Task: estimate the DFT (r2SCAN) result for the point defect Iᵢ in ruthenium monosilicide (RuSi) (Pm3̄m) (energetically most favorable site, I dislodges Si and takes its place, 8 Ru and 7 Si around I, host Si moved off regular sites).
Answer: lowest of the three local vibrational mode energies of I (host atoms fixed) 21 meV, I vibrational energy ħω (middle of three modes, frozen host lattice) 22 meV and ħω_max of the three I modes (fixed host) 22 meV

Q: What does ωB97M-V/SMD//B3LYP-D4 give for two-HF cleavage of the B-O bond of the BSG cluster B(OH)F-OSi(OH)₃, aqueous phase (3 additional explicit water molecules, 1 M preassociated etchant, associative pathway) (remark: this method missed its lab check)?
A: The Gibbs free energy of association of the separated reactants into the reactant complex at 25 °C is 19.4 kJ/mol, the G(TS1) − G(separated reactants) for B–F bond formation with H transfer at 25 °C is 38.8 kJ/mol, the relative Gibbs energy of the intermediate adduct (25 °C, separated reactants taken as zero) is -9.7 kJ/mol and the Gibbs energy ΔG of the post-reactive complex relative to the reactants at infinite separation (25 °C) is -31.5 kJ/mol.

Q: What does hybrid DFT (HSE06) give for vacant O site near the junction of HfSiO₄ with the (001) surface of Si (1.2 Å into the amorphous HfSiO4 from interface 2, the lower (001) face of Si against HfSiO4, at a site bonded to 1 Hf + 1 Si, Fermi level at the VBM of Si, against O2 molecules) (remark: one site in one model; not checked against measurements)?
A: The E_form(q = +1) is 6.05 eV and the E_form(q = 0) is 5.74 eV.

Task: estimate the hybrid DFT (HSE06) result for Cr on Ge's site in diamond-cubic Ge (Fd-3m) (at the measured lattice, charge -1, spin 3/2, about C3v symmetry, nucleus: Ge with 3 Ge at 2.42 to 2.46 Å and 1 Cr at 2.46 Å, 2.46 Å from the atom with the most spin, mean of 3 alike) (remark: may be spin-contaminated; sensitive to the k-mesh; the isotropic part lacks core polarization).
Answer: principal HFCC A(⁷³Ge), smallest in magnitude 29.3 MHz, intermediate-magnitude principal value of the ⁷³Ge hyperfine tensor 29.4 MHz and ⁷³Ge A-tensor eigenvalue of largest magnitude 36.8 MHz

Task: estimate the ωB97X-D3(BJ) result for the transition state for the insertion reaction SiH(CH₃)₃ + SiF₂ → CH₃Si(CH₃)₂SiHF₂ in the gas phase (on the singlet surface).
Answer: breaking silicon–hydrogen bond distance 1.79 Å, Mayer bond order of the breaking Si–H bond 0.37, forming Si–Si bond length 2.39 Å, Mayer bond order of the nascent Si–Si bond 0.80, incipient Si–H bond distance 1.69 Å and Mayer bond order between the bond-forming Si and H atoms 0.55

Task: estimate the DD-RSH-CAM result for the point defect Sr_Ti in tetragonal perovskite barium metatitanate (remark: the perfect host is probably unstable at 0 K).
Answer: closest strontium–oxygen distance, charge state 0 2.28 Å, Sr dopant offset from the lattice site at q = 0 0.21 Å, closest strontium–oxygen distance, charge state -2 2.27 Å and Sr dopant offset from the lattice site at q = -2 0.08 Å

Task: estimate the HISS result for a Si vacancy near the interface in a HfO₂/SiO₂/Si₀.₇₅Ge₀.₂₅(001) stack, Si₀.₇₅Ge₀.₂₅ strained to Si (1.6 Å into the Si0.75Ge0.25 from interface 4, the lower (001) face of Si0.75Ge0.25 against SiO2, at a site bonded to 4 Si, Fermi level at the VBM of Si0.75Ge0.25, against Si) (remark: one site in one model; includes a wider rearrangement of the stack; not checked against measurements).
Answer: E_form(q = -1) 3.53 eV and E_form(q = -2) 4.79 eV

Task: estimate the one-shot HSE06 on r2SCAN+rVV10 orbitals and geometries result for a free-standing (110) film of 4 cation layers cut from α-PbO2-type (Pbcn) TiO2 (indexed on a 4.5 × 5.5 × 4.9 Å cell, with 3 H2O taken up on each face per 35 Å² cell) (remark: not checked against measurements; these methods wrongly put other TiO2 phases below rutile).
Answer: E − E(bulk P42/mnm rutile + free H₂O) at 0 K -88.6 meV per cation and energy of the parent bulk crystal relative to bulk rutile (P42/mnm) -8.7 meV per cation

Task: estimate the rev-vdW-DF2//r2SCAN+rVV10 result for the etch step (*C)3Si• + ClF3(g) → (*C)3SiF + ClF2(g) (the dangling bond taking F from ClF3) on hydrogen-terminated 4H-SiC(0001) with one Si-H bond per top-layer Si atom (in-plane cell area of 0.98 nm²) (remark: r2SCAN+rVV10 missed its lab check on barriers; a state is metallic, and so sensitive to the k-mesh; a structure isn't fully relaxed; no saddle was found; on the hexagonally stacked one of this polytype's two terraces; semilocal DFT tends to lower or remove radicals' barriers).
Answer: effective barrier (largest energy rise from an earlier to a later state along the pathway, including desorption) 0.41 eV

Q: What does DFT (r2SCAN) give for an O atom (bonded to 3 In; 3.09 Å from the defect) at interstitial H (charge +1; as a hydroxyl; nearest metals Ga at 2.3 Å, Ga at 2.4 Å, In at 2.5 Å, Ga at 3.0 Å and In at 3.0 Å) in amorphous In-Ga oxide (In:Ga = 1:2) (remark: such values missed their lab check; a learned potential made the glass)?
A: The NQCC C_Q for ¹⁷O is 5.04 MHz and the electric field gradient asymmetry parameter is 0.17.

Q: What does PBE0-D3(BJ)/SMD//B3LYP-D4 with no outer waters give for the aqueous conversion of [TaO(C2H4NO2)(OH)3]⁻ (distorted octahedral, singlet, ligand bound by 1 O on N and 1 carbonyl O, protonated at amide N) to [Ta(C2H4NO2)(OH)5]⁻ (pentagonal bipyramidal, singlet, ligand bound by 1 O on N and 1 carbonyl O, protonated at amide N) (balanced by liquid water; ligand, in any protonation state: acetohydroxamate) (remark: not checked against measurements)?
A: The standard Gibbs energy change (ΔG°, 25 °C) is 33.5 kJ/mol.

Q: What does HSE06 on r2SCAN geometries give for an O atom (bonded to 2 In and 2 Ga; 2.53 Å from the defect) at an O vacancy holding one H (charge -1; as H on metal; the missing O was bonded to 2 In and 2 Ga; nearest metals Ga at 1.6 Å, Ga at 1.7 Å, In at 2.5 Å, In at 2.9 Å and In at 3.5 Å) in In-Ga-Zn oxide (amorphous, 3:2:1 metal atomic ratio) (remark: such values missed their lab check; a learned potential made the glass; metals trap two of the electrons, and in HSE06 such forms are almost never as stable as charge +1; includes a lasting rearrangement of the glass)?
A: The NQCC C_Q for ¹⁷O is 3.91 MHz.

Task: estimate the HSE06 ΔSCF on r2SCAN+rVV10 geometries result for a C atom (in C9H21O3Ti; bonded to 3 H and C; C-C 1.51 Å; one of 4 alike) of the adsorbed product of the step Ti(OiPr)4 → Ti(OiPr)3* + OiPr* on clean wurtzite ZnO(101̄0) (surface coverage 0.75 nm⁻²) (remark: its lab check passed, but had no case like this; the product may have lower forms).
Answer: C 1s core-level binding energy (CLBE, from the surface's pre-adsorption vacuum level, aligned to one measured peak) 289.98 eV

Task: estimate the HSE06 (partly with r2SCAN force constants) + T-matrix and Boltzmann transport result for Pb on Si's site in β-Si3N4 (P63/m) (neutral, 1e20 defects/cm³) (remark: the same calculation in r2SCAN missed its lab check; this method makes the pure crystal's conductivity far too high).
Answer: mean phonon-defect scattering rate τ⁻¹ at 2 THz from the mass perturbation V_M alone 9.4 ns⁻¹, mean phonon-defect scattering rate τ⁻¹ at 3 THz from the mass perturbation V_M alone 140 ns⁻¹, mean phonon-defect scattering rate τ⁻¹ at 4 THz from the mass perturbation V_M alone 500 ns⁻¹, mean phonon-defect scattering rate τ⁻¹ at 6 THz from the mass perturbation V_M alone 130 ns⁻¹, mean phonon-defect scattering rate τ⁻¹ at 8 THz from the mass perturbation V_M alone 82 ns⁻¹ and mean phonon-defect scattering rate τ⁻¹ at 12 THz from the mass perturbation V_M alone 72 ns⁻¹

Q: What does rev-vdW-DF2 give for an ordered monolayer of the amine C12H27N (R-NH2 → RNH2*, R = dodecyl) on pristine (110) facet of Nb (molecular coverage 3.72 nm⁻², 2 per periodic cell) (remark: this kind of calculation missed its lab check; such tilts were far too large)?
A: The mean θ_tilt (tail axis to surface normal) is 49.5 deg.

Task: estimate the hybrid DFT (HSE06) result for a V_N–O complex near the Si₃N₄/polar GaN interface (d = 1.4 Å into GaN, interface 1: Ga-polar GaN(0001)/Si₃N₄) (remark: one site in one model; not checked against measurements).
Answer: dissociation energy for release of a free O atom, defect charge q = +1 in both initial and final states 7.79 eV, E_b vs. free O atom (E_F = E_V of GaN, positive when bound) 6.90 eV and O binding energy E_b (free-atom reference, positive if bound, E_F at GaN midgap) 7.79 eV